Simulation summary

| Crystal | Space group | Method | Calculated least direct gap [eV] |
|---|---|---|---|
| Mn2Sr2O5 | P4/mmm | HSE | 1.95 |